At the r2SCAN level, interstitial indium near the interface between amorphous Al₂O₃ and the underlying amorphous InGa₃Zn₂O₈ (1.7 Å from interface 1 on the a-InGa₃Zn₂O₈ side, q = +3: 5 O neighbours, q = +1: 3 O + 1 Zn neighbours) (remark: one site in one model; one charge is only metastable; the glass itself may hold the carrier; includes a wider rearrangement of the stack; not converged with the cell's size; the same calculation in HSE06 missed its lab check) shows a (+3/+2) charge transition level above the a-InGa₃Zn₂O₈ VBM of 2.64 eV and a (+3/+1) charge transition level above the a-InGa₃Zn₂O₈ VBM of 2.01 eV.
According to HSE06, Mg_Ga point defect close to the interface of amorphous HfO₂ on amorphous InGa₃Zn₂O₈ (z = 0.5 Å into a-InGa₃Zn₂O₈ (z = 0 at interface 2), bonding neighbors: 4 O) (remark: one site in one model; a metastable level; involves a charge at which the stack's own anions bond to each other; this method missed its lab check) has a (+1/0) charge transition level above the a-InGa₃Zn₂O₈ VBM of 1.83 eV, a CTL (+1/0) depth below the a-InGa₃Zn₂O₈ CBM of 1.03 eV, a (+1/0) charge transition level above the a-HfO₂ VBM of 1.75 eV and a CTL (+1/0) depth below the a-HfO₂ CBM of 3.80 eV.